Compound & Space group & Functional & Density of states at the Fermi level [per eV per atom] \\
\hline
V$_2$Mo & C2/m & DFT (r2SCAN) & 1.04 \\
BaNi5InP2 & P4/mmm & DFT (r2SCAN) & 0.59 \\
Ta$_3$VMo$_4$ & P4/mmm & DFT (r2SCAN) & 0.65 \\
VWIr$_2$ & Cmmm & DFT (r2SCAN) & 0.73 \\
Ba$_8$PdPt$_2$In & P2/m & DFT (r2SCAN) & 0.51 \\
Ba$_2$Pd$_5$As$_4$ & Fmmm & DFT (r2SCAN) & 0.38 \\
Ca$_2$AgAl$_3$ & P6$_3$/mmc & DFT (r2SCAN) & 0.29 \\
CaLaMg2Ni & P4/mmm & DFT (r2SCAN) & 0.51 \\